Computed values

Q: What does DFT (PBE) give for Ba2SrCaZr4O12 (I4/mmm) (remark: doubtful: the cell and its end members may not have kept one structure)?
A: The energy of mixing ΔE_mix (reference states: BaSrZr2O6 and BaCaZr2O6, both in space group P4/mmm) is 0.375 meV atom⁻¹.